Compound	Space group	Case	Method	Remark	Result	observed
Cs2TeI4	I4/mmm	-	hybrid DFT (HSE06)	-	average electron effective mass 0.59 m0	-
beta1-AlCu3	-	-	vdW-DF-C09	-	DOS within ~0.4 eV of E_F 0.263 states/eV per atom	-
ZrI2Cl	Amm2	F_Cl, 12.5% F doping	r²SCAN+D3(BJ)	-	a-axis lattice constant 6.367 Å; unit-cell parameter b 12.42 Å; cell length c 7.355 Å; average distance from the dopant site to its 2 nearest neighbors 2.151 Å; volume change per atom 0.354 %	-
intermetallic ZrIn2Al	I4/mmm	Ga_Al, 1/9 substitution	hybrid DFT (HSE06)	-	energy of substitution -0.18 eV	-
tungsten aluminum oxide WAlO4	Cmmm	-	hybrid DFT (HSE06)	-	DOS within ~0.4 eV of E_F 0.064 states/eV per atom	-
barium hafnium selenide BaHfSe3	Cmcm	(001) facet, film thickness 10.4 Å	BEEF-vdW	-	computed direct gap E_g,dir 1.437 eV	-
intermetallic TaNb5Ru6 (010)	Immm	film thickness 10.3 Å	hybrid DFT (HSE06)	doubtful: it includes the strain energy of another functional's geometry	surface energy per unit area 2.80 J/m2	-
La2SbO2	I4/mmm	-	DFT (PBEsol)	-	enthalpy of formation -2.74 eV per atom	-
intermetallic Sc6NiGa2	P-62m	V_Sc× (13-fold site), supercell size: 27 atoms	hybrid DFT (HSE06)	doubtful	net magnetic moment of the simulation cell (spin only) 7.006 μB	-
intermetallic Pt3Ag2 (10-11)	R-3m	film thickness 7.2 Å	hybrid DFT (HSE06)	-	DOS within ~0.2 eV of E_F 0.685 states/eV per atom	-
barium gold antimonide Ba2AuSb	-	(110) slab, ~12 Å thick, indexed on the ordered crystal's axes, outermost Sb replaced by Bi	sX-LDA	-	computed E_g 0.41 eV	-
intermetallic CaPdAuAg	I-4m2	-	hybrid DFT (HSE06)	doubtful: it includes the strain energy of another functional's geometry	enthalpy of formation -0.51 eV per atom	-
BiSb3Se2Te4	Pm	-	rev-vdW-DF2	-	volume per atom 31.4 Å3/atom	-
hafnium tantalum carbide Hf5TaC6	-	(010) slab, ~15 Å slab cut parallel to {110} of the cubic parent structure, with B occupying the outermost C sites	DFT (PBEsol)	-	DOS within ~0.2 eV of E_F 0.324 states/eV per atom	-
WTaSSe3	P-6m2	vanadium substituting for tantalum, 1/6 substitution	hybrid DFT (HSE06)	-	DOS within ~0.4 eV of E_F 0.139 states/eV per atom; spin polarization near the Fermi level 0.84 %; net magnetic moment of the simulation cell (spin only) 0.414 μB; largest on-site spin moment 1.787 μB	-
hafnium tantalum niobium carbide HfTa2Nb2C5	C2/m	(100) facet, film thickness 10.6 Å	hybrid DFT (HSE06)	-	computed E_g 0.00 eV	-
Cu2SiS3 (110)	Cmc2_1	film thickness 5.4 Å	hybrid DFT (HSE06)	-	⟨d_NN⟩ 2.136 Å; slab thickness between the outermost nuclei 4.094 Å; minimum interatomic distance 2.051 Å	-
intermetallic Mg3Y3Au2Ga (10-10)	P-62m	film thickness 19.7 Å	r²SCAN+SOC	-	work function Φ 3.31 eV	-
rubidium cadmium iridium chloride RbCdIrCl6	P312	(11-20) facet, film thickness 9.8 Å	DFT (PBEsol)	-	ionisation energy 6.15 eV	-
barium calcium ruthenium oxide Ba2CaRuO6	I4/m	S_O (site 1 of 2), 8.33% S doping	DFT (PBEsol)	not the ground state	DOS within ~0.4 eV of E_F 0.413 states/eV per atom; spin polarization near the Fermi level 55.27 %; net magnetic moment of the simulation cell (spin only) 3.917 μB; largest on-site spin moment 1.026 μB	-
intermetallic Ti2PdNi2 (100)	P4/mbm	film thickness 10.1 Å	DFT (r2SCAN)	-	surface energy per unit area 2.37 J/m2	-
strontium silver silicide SrAgSi	I-4m2	N_i×, 30 atoms per supercell, pure elements as reference	PET-OMAD-S (machine-learned potential)	-	formation energy E_f -1.14 eV	-
Al2TeSe4	I4/m	-	DFT (PBEsol)	-	volume per atom 25.1 Å3/atom	-
Al2Ga5PAs6	I-4m2	Te_As (site 2 of 3), 1/12 substitution	r²SCAN+D3(BJ)	-	computed widest DOS gap near the Fermi level E_F 1.199 eV; computed ε(lowest unoccupied) − ε(highest occupied) 0.000 eV	-
L10 CuAu	-	Sn_Au, 1/16 substitution	PET-OMat-S (machine-learned potential)	-	energy of substitution 0.25 eV	-
Ba2NH	R3m	V_H×, 28 atoms per supercell, pure elements as reference	DFT-LDA	doubtful: it includes the strain energy of another functional's geometry	formation energy E_f 1.62 eV	-
silver gallium selenide AgGa2Se4	I-4	Ge_Ga (site 1 of 2), 1/10 substitution	vdW-DF3-opt2	-	DOS within ~0.4 eV of E_F 0.589 states/eV per atom	-
blue gold (In2Au)	-	-	DFT (PBEsol)	-	enthalpy of formation -0.25 eV per atom	formation enthalpy = -18 kcal/mol (298.15 K)
intermetallic MgScPd4Sn2	R-3m	V_Mg×, 32 atoms per supercell, pure elements as reference	DFT (r2SCAN)	-	formation energy E_f 1.85 eV	-
vanadium silver oxide V2AgO6	P-1	(100) facet, film thickness 13.8 Å	HISS	-	net magnetization 0.11 Bohr magnetons per atom	-
SrHN (100)	I4mm	film thickness 9.4 Å	optB88-vdW	-	ionisation energy 1.96 eV	-
V4AlSe8	F-43m	(001) surface, 10.1 Å film	hybrid DFT (HSE06)	doubtful: it includes the strain energy of another functional's geometry	surface energy per unit area -0.10 J/m2	-